{"compound": "an isolated pair of neutral N and Sb atoms", "system": "lowest electronic state found, positive if the Sb end is positive", "method": "scalar-relativistic r2SCAN", "electric dipole moment at an internuclear distance of 0.45 Å [D]": 2.48, "electric dipole moment at an internuclear distance of 0.5 Å [D]": 2.36, "electric dipole moment at an internuclear distance of 0.6 Å [D]": 2.27, "electric dipole moment at an internuclear distance of 0.7 Å [D]": -1.73, "electric dipole moment at an internuclear distance of 0.8 Å [D]": -1.77, "electric dipole moment at an internuclear distance of 0.9 Å [D]": -1.55}
{"compound": "gaseous AlH2(OEt)", "method": "PBE0-D3(BJ)", "dipole moment [D]": 0.91, "HOMO level [eV]": -8.04, "calculated HOMO–LUMO gap [eV]": 6.99, "ZPE [kJ mol⁻¹]": 219.9, "absolute entropy at 298 K (standard state) [J/(mol K)]": 329, "calculated harmonic wavenumber of the strongest IR absorption band [1/cm]": 780}
{"compound": "gaseous TaCl4(NH2)", "system": "name: amidotetrachlorotantalum", "method": "ωB97M-V without VV10//ωB97X-D3(BJ)", "μ [D]": 2.26}
{"compound": "gaseous MoF3Cl", "system": "name: chlorotrifluoromolybdenum", "method": "ωB97M-V without VV10//ωB97X-D3(BJ)", "μ [D]": 0.76}
{"compound": "gaseous CHF2Br", "system": "name: bromodifluoromethane", "method": "ωB97M-V without VV10//ωB97X-D3(BJ)", "μ [D]": 1.38, "mean static electronic polarizability volume α′ [Å3]": 5.73}
{"compound": "gaseous Co(C2H5)I(CO)2(NO)", "method": "ωB97X-D3(BJ)", "remark": "spin-contaminated", "dipole moment μ [D]": 4.24}
{"compound": "gaseous LaCl2", "method": "PBE0-D3(BJ)", "dipole moment [D]": 4.86, "HOMO level [eV]": -4.35, "calculated HOMO–LUMO gap [eV]": 2.19, "ZPE [kJ mol⁻¹]": 4.2, "absolute entropy at 298 K (standard state) [J/(mol K)]": 317, "calculated harmonic wavenumber of the strongest IR absorption band [1/cm]": 323}
{"compound": "isolated neutral Sn–La atom pair", "system": "lowest-energy state found, μ > 0 for La(δ+) polarity", "method": "scalar-relativistic r2SCAN", "electric dipole moment at an internuclear distance of 0.8 Å [D]": -1.37, "electric dipole moment at an internuclear distance of 0.9 Å [D]": 0.47, "electric dipole moment at an internuclear distance of 1 Å [D]": 1.94, "electric dipole moment at an internuclear distance of 1.1 Å [D]": 3.70, "electric dipole moment at an internuclear distance of 1.2 Å [D]": 5.00, "electric dipole moment at an internuclear distance of 1.3 Å [D]": 5.95}
{"compound": "isolated neutral Cr–Y atom pair", "system": "lowest-energy state found, μ > 0 for Y(δ+) polarity", "method": "scalar-relativistic r2SCAN", "electric dipole moment at an internuclear distance of 0.25 Å [D]": 2.73, "electric dipole moment at an internuclear distance of 0.3 Å [D]": 2.62, "electric dipole moment at an internuclear distance of 0.35 Å [D]": 2.61, "electric dipole moment at an internuclear distance of 0.4 Å [D]": 2.05, "electric dipole moment at an internuclear distance of 0.45 Å [D]": 0.89, "electric dipole moment at an internuclear distance of 0.5 Å [D]": -1.17}
{"compound": "gaseous Sc(hfac)3", "system": "from the crystal with space group P-3, 6 formula units per primitive cell, hypothetical packing copied from the Mo analogue", "method": "rev-vdW-DF2", "dipole moment μ [D]": 0.02, "Sc-O bond length (avg.) [Å]": 2.101}
{"compound": "gaseous Co(NHSi(NH2)3)Cp", "method": "ωB97X-D3(BJ)", "remark": "a ground state's spin is unsure", "dipole moment μ [D]": 2.56}
{"compound": "gaseous Mo(NtBu)2Me2", "method": "PBE0-D3(BJ)", "dipole moment [D]": 1.24, "HOMO level [eV]": -6.62, "calculated HOMO–LUMO gap [eV]": 5.22, "ZPE [kJ mol⁻¹]": 850.1, "absolute entropy at 298 K (standard state) [J/(mol K)]": 583, "calculated harmonic wavenumber of the strongest IR absorption band [1/cm]": 1277}
{"compound": "gaseous Zr(NMe2)2", "method": "PBE0-D3(BJ)", "remark": "a ground state's spin is unsure", "dipole moment [D]": 0.84, "HOMO level [eV]": -4.07, "calculated HOMO–LUMO gap [eV]": 3.02, "ZPE [kJ mol⁻¹]": 425.0, "absolute entropy at 298 K (standard state) [J/(mol K)]": 422, "calculated harmonic wavenumber of the strongest IR absorption band [1/cm]": 2978}
{"compound": "gaseous Sn(C10H18P2) (C10H18P2 has SMILES CC(C)(C)C1=PC(C(C)(C)C)=P1)", "system": "from the crystal with space group C2/c, 2 formula units per primitive cell", "method": "rev-vdW-DF2", "dipole moment μ [D]": 0.60, "harmonic wavenumber of the lowest-frequency vibrational mode [1/cm]": 36, "Sn-P bond length (avg.) [Å]": 2.628, "Sn-C bond length (avg.) [Å]": 2.433}
{"compound": "isolated neutral Ne–Zr atom pair", "system": "lowest-energy state found, μ > 0 for Zr(δ+) polarity", "method": "scalar-relativistic r2SCAN", "electric dipole moment at an internuclear distance of 1.8 Å [D]": -1.80, "electric dipole moment at an internuclear distance of 2 Å [D]": -1.87, "electric dipole moment at an internuclear distance of 2.2 Å [D]": -1.48, "electric dipole moment at an internuclear distance of 2.4 Å [D]": -1.17, "electric dipole moment at an internuclear distance of 2.6 Å [D]": -0.90, "electric dipole moment at an internuclear distance of 2.8 Å [D]": -0.67}
{"compound": "gaseous BCl3(NMe3)", "method": "PBE0-D3(BJ)", "dipole moment [D]": 6.54, "HOMO level [eV]": -7.84, "calculated HOMO–LUMO gap [eV]": 7.32, "ZPE [kJ mol⁻¹]": 349.9, "absolute entropy at 298 K (standard state) [J/(mol K)]": 394, "calculated harmonic wavenumber of the strongest IR absorption band [1/cm]": 797}
{"compound": "gaseous CH2Cl2", "system": "name: dichloromethane", "method": "ωB97M-V without VV10//ωB97X-D3(BJ)", "μ [D]": 1.62, "mean static electronic polarizability volume α′ [Å3]": 6.47}
{"compound": "gaseous IrH(C2H4)2", "method": "ωB97X-D3(BJ)", "dipole moment μ [D]": 1.00}
{"compound": "gaseous Al(C2H5)Br2", "method": "PBE0-D3(BJ)", "dipole moment μ [D]": 2.04, "HOMO energy [eV]": -8.14, "calculated HOMO-LUMO gap [eV]": 7.03, "zero-point energy [kJ mol⁻¹]": 176.4, "standard molar entropy S°_m(298 K) [J/(mol K)]": 388}
{"compound": "isolated neutral Si–Cl atom pair", "system": "lowest-energy state found, μ > 0 for Cl(δ+) polarity", "method": "scalar-relativistic r2SCAN", "electric dipole moment at an internuclear distance of 0.125 Å [D]": -1.15, "electric dipole moment at an internuclear distance of 0.15 Å [D]": -1.65, "electric dipole moment at an internuclear distance of 0.2 Å [D]": -1.02, "electric dipole moment at an internuclear distance of 0.25 Å [D]": 1.56, "electric dipole moment at an internuclear distance of 0.3 Å [D]": 0.90, "electric dipole moment at an internuclear distance of 0.35 Å [D]": 0.69}
{"compound": "gaseous RhCp(CO)", "method": "ωB97X-D3(BJ)", "dipole moment μ [D]": 2.07}
{"compound": "isolated neutral S–Zn atom pair", "system": "lowest-energy state found, μ > 0 for Zn(δ+) polarity", "method": "scalar-relativistic r2SCAN", "electric dipole moment at an internuclear distance of 1.1 Å [D]": 1.59, "electric dipole moment at an internuclear distance of 1.2 Å [D]": 2.07, "electric dipole moment at an internuclear distance of 1.3 Å [D]": 2.55, "electric dipole moment at an internuclear distance of 1.4 Å [D]": 3.01, "electric dipole moment at an internuclear distance of 1.5 Å [D]": 3.45, "electric dipole moment at an internuclear distance of 1.6 Å [D]": 3.84}
{"compound": "gaseous Co(acac)(C2H4)2", "system": "acac: acetylacetonato", "method": "PBE0-D3(BJ)", "remark": "a ground state's spin is unsure", "dipole moment [D]": 0.42, "HOMO level [eV]": -5.61, "calculated HOMO–LUMO gap [eV]": 4.69, "ZPE [kJ mol⁻¹]": 577.9, "absolute entropy at 298 K (standard state) [J/(mol K)]": 523, "calculated harmonic wavenumber of the strongest IR absorption band [1/cm]": 1652}
{"compound": "isolated neutral I–Au atom pair", "system": "lowest-energy state found, μ > 0 for Au(δ+) polarity", "method": "scalar-relativistic r2SCAN", "electric dipole moment at an internuclear distance of 1.5 Å [D]": 1.49, "electric dipole moment at an internuclear distance of 1.6 Å [D]": 1.73, "electric dipole moment at an internuclear distance of 1.8 Å [D]": 1.97, "electric dipole moment at an internuclear distance of 2 Å [D]": 2.10, "electric dipole moment at an internuclear distance of 2.2 Å [D]": 2.22, "electric dipole moment at an internuclear distance of 2.4 Å [D]": 2.39}